Simulation summary

Si dangling bond bonded to two Si atoms and one Ge atom near the interface of a HfO2/SiO2 gate stack on strained Si0.75Ge0.25(001), Si0.75Ge0.25 at the in-plane lattice constant of Si, 0.4 Å into the Si0.75Ge0.25 from interface 1, the upper (001) face of Si0.75Ge0.25 against SiO2, total charge 0, reaction: Si-H → H in one of that atom's back bonds by HISS (remark: one path at one site in one model; the same calculation in HSE06 missed its lab check) => E_TS − E_IS 1.86 eV, E_TS − E_FS 0.34 eV, reaction energy (negative = exothermic) 1.52 eV
unpassivated β-Si3N4(0001), reaction Hf(NEtMe)4 → Hf(NEtMe)3* + NEtMe* (dissociative adsorption), periodic surface cell, 1.50 nm² by r²SCAN+rVV10 => q_Bader of the reacting Si atom at the TS 3.17 e, q_Bader of the reacting Hf atom at the TS 2.40 e
amorphous HfO2 on amorphous InGaZn4O7, Hf atom (bonded to 5 O at 1.93 to 2.25 Å; 2.4 Å from the defect's centre; 0.5 Å into the amorphous HfO2 from the interface) at an O vacancy with added 2 H (charge +4; 1.2 Å into the amorphous InGaZn4O7 from the interface) in a stack by r²SCAN ΔSCF on HSE06 geometries (remark: atoms' shifts narrowly missed their lab check; one small model of the interface; includes a wider rearrangement of the stack; the passivant doesn't stay bonded at the defect; the frozen core made Hf's shifts 21% too large in test molecules) => core-level shift (CLS) of Hf 4f from its mean binding energy inside the pristine (defect-free) amorphous HfO2 0.74 eV
gas-phase dissociative ionization e⁻ + AsH2Et → AsHEt⁺ + H + 2 e⁻ by B2GP-PLYP-D3(BJ)//ωB97X-D3(BJ) (remark: not checked against measurements) => thermodynamic energy threshold E_thr at 0 K 10.95 eV